At the RPA@r2SCAN level, Al2SeS (Cmmm, no. 65) (1/1 SL) shows a heat of formation of -0.86 eV/atom.
According to revM06, Zn2TeSe (I-42d, no. 122) has a computed electronic band gap of 3.62 eV. Experiment gives ZnSe0.5Te0.5 (alloy, F-43m) a band gap of 2.12 eV.
According to r²SCAN, TiZrSi4 (Amm2, no. 38) (1/1 SL) has a theoretical density of 4.492 g cm⁻³, a ⟨dNN⟩ of 2.530 Å, a cell parameter a of 3.613 Å, a b of 3.605 Å, a unit-cell edge length c of 14.27 Å and a mean separation ⟨d⟩ between titanium and its 10 closest neighbors of 2.678 Å.
At the r²SCAN level, BiSbNb2O8 (Cm, no. 8) (1/1 SL) (remark: doubtful) shows a hole effective mass mh* harmonically averaged over directions of 2.767 m0.
At the r²SCAN level, Mo6Nb4TiTa (Cmmm, no. 65) (2/2 SL) shows a heat of formation of -0.13 eV/atom.
According to PET-MAD-S 1.6 (machine-learned potential), Pd4TeS (P-6m2, no. 187) (1/1 SL) has a Debye temperature ΘD from the average sound velocity of 175.1 K.
According to PBEsol, CuBaGe2 (Cmcm, no. 63) has a heat of formation of -0.43 eV/atom.
At the HSE06 level, cubic lanthanum aluminum oxide (Pm-3m, no. 221) shows a computed electronic band gap of 4.90 eV. Experiment gives LaAlO3 (perovskite) a band gap of 5.6 eV (d-state bandgap).
At the HSE06 level, Ni2CoFe (P4/mmm, no. 123) shows a V/N of 11.3 Å³ per atom.
At the WC level, PdV5 (P4/mmm, no. 123) shows a DOS near EF (about ±0.4 eV) of 1.211 states/eV per atom.
At the r²SCAN level, Ni6PdCoGe4 (P4mm, no. 99) (2/2 SL) shows a V/N of 12.4 Å³ per atom.
At the LDA level, Ag2BiSb (Pmma) (1 + 1 superlattice) shows a DOS near EF (about ±0.4 eV) of 0.439 states/eV per atom.
At the PBEsol level, MgSiSb2 (I-42d, no. 122) (remark: doubtful) shows a conduction-band effective mass of 0.37 m0.
At the HSE06 level, PtCo2Ti (P4/mmm, no. 123) (remark: doubtful) shows a computed electronic band gap of 0.00 eV.
At the r2SCAN+rVV10 level, Pt3CuRhTa (R3m, no. 160) (remark: doubtful: it includes the strain energy of another functional's geometry) shows a heat of formation of -0.24 eV/atom.
At the PET-OMat-S (machine-learned potential) level, MoPdCoNiGe2 (P4mm) (1 + 1 superlattice) shows a Voigt–Reuss–Hill shear modulus of 56.23 GPa, a Hill-averaged Young's modulus of 152.4 GPa, an elastic tensor component C11 of 214.8 GPa, an elastic tensor component C12 of 148.5 GPa, an elastic tensor component C13 of 145.8 GPa and an elastic tensor component C33 of 281.5 GPa.
According to PBEsol, Sn2PbS2Te (Cmc21, no. 36) (remark: doubtful) has a hole effective mass mh* harmonically averaged over directions of 0.262 m0.
At the WC level, CuCo4Nb (F-43m, no. 216) shows a V/N of 11.7 Å³ per atom.
At the BEEF-vdW level, MnCuNaTeSe (P3m1, no. 156) (3/3 SL) shows a heat of formation of -0.50 eV/atom.
According to r²SCAN, IrCoZr4 (I422, no. 97) has a DOS near EF (about ±0.4 eV) of 1.040 states/eV per atom.
At the PBEsol level, BiZnSrNa (F-43m, no. 216) shows a heat of formation of -0.40 eV/atom.
According to PBEsol, Pt2FeMo (P4/mmm, no. 123) has a computed electronic band gap of 0.00 eV.
At the r²SCAN level, Ti2Cu5Ni5 (Pmmm) (1 + 1 superlattice) shows a theoretical density of 8.429 g cm⁻³, a ⟨dNN⟩ of 2.500 Å, a cell parameter a of 3.527 Å, a b of 3.644 Å, a unit-cell edge length c of 10.84 Å and a mean separation ⟨d⟩ between nickel and its 12 closest neighbors of 2.540 Å.
At the optB88-vdW level, Ca2PtRhSi2 (P21/m) (2 + 2 superlattice) (remark: doubtful: it includes the strain energy of another functional's geometry) shows a heat of formation of -0.82 eV/atom.